Simulation summary

Q: What does B3LYP-D4/C-PCM with 12 explicit outer waters give for [Ca(C5H7O2)(OH)(H2O)3]⁰(aq) (octahedral, singlet, ligand bound by 2 carbonyl O; ligand, in any protonation state: acetylacetonate)?
A: The average of the Ca–O(C=O) bond lengths is 2.325 Å, the Ca–O(H) bond length (avg.) is 2.282 Å, the mean bond length ⟨Ca–O_w⟩ is 2.429 Å, the number of hydrogen bonds donated to outer-sphere water molecules is 6 and the number of hydrogen bonds donated to the solute by outer-shell water molecules is 6.